Formula  Space group  Functional  Atomic volume [A^3/atom]
NaSi3As  R3m, no. 160  DFT (r2SCAN)  21.7